NbScS2Br5 (C2/m) by r2SCAN+D4 -> formation energy per atom -1.44 eV atom⁻¹
Sr4As4O5Se5 (C2) by r2SCAN meta-GGA -> formation energy per atom -1.71 eV atom⁻¹
Pb4AuCs3 (Pmmn) by r2SCAN meta-GGA -> formation energy per atom -0.40 eV atom⁻¹
CuZnBS3 (Cc) by r2SCAN meta-GGA -> formation energy per atom -0.59 eV atom⁻¹
PtNa2As2 (Cmcm) by r2SCAN+rVV10 -> formation energy per atom -0.49 eV atom⁻¹
åkermanite-type CuSr2Si2O7 by r2SCAN meta-GGA -> formation energy per atom -2.82 eV atom⁻¹
RbBSe3 (P21/c) by r2SCAN+rVV10 -> formation energy per atom -0.67 eV atom⁻¹
D022 MoNi3 (I4/mmm) by GGA-PBE -> formation energy per atom -0.07 eV atom⁻¹
KIn2NbS4 (I-42m) by r2SCAN meta-GGA -> formation energy per atom -0.93 eV atom⁻¹
Ti2RuP3 (R-3c) by r2SCAN meta-GGA -> formation energy per atom -1.02 eV atom⁻¹
magnesium metaborate (C2221) by r2SCAN meta-GGA -> formation energy per atom -2.68 eV atom⁻¹
γ-copper(I) bromide by GGA-PBE -> formation energy per atom -0.24 eV atom⁻¹ [experiment: formation enthalpy = -104.6 kJ/mol (sphalerite)]